With GW (G0W0 from PBE), we obtain for cubic perovskite BaZrO3 (started as R3m) a calculated band gap of 4.6 eV. Measurements on BaZrO3 (Pm-3m) find a band gap of 5.3 eV (cubic perovskite).